Calculated properties

[r2SCAN+rVV10//rev-vdW-DF2] SiHCl₃* → SiHCl₂* + Cl* on NbSi₂(101̄2), Si-terminated, 3.9 CH₃O nm⁻² precoverage, cell cross-section 1.53 nm^2 (remark: the same calculation in rev-vdW-DF2 missed its lab check on clean surfaces' barriers; it may split as it lands; the path may rise further; only an estimate, as no saddle converged): energy barrier for the surface reaction from the adsorbed initial state = 0.47 eV
[ωB97M-V/SMD//B3LYP-D4] reaction in which two HF molecules split the Si–C bond of Si(OSiH₃)(OH)₂–CH₃ (a cluster model of a low-dielectric-constant organosilicate) in water, associative mechanism, 3 additional explicit waters, preformed etchant complex at 1 mol/L (remark: this method missed its lab check; the change with temperature is unreliable): free energy of activation ΔG_act (80 °C, max. rise from reactants or any prior minimum) = 183.1 kJ/mol, decadic logarithm of the Eyring–Polanyi rate per bond in s⁻¹ at 80 °C with the pre-formed etchant complex at 1 mol dm⁻³ = -14.2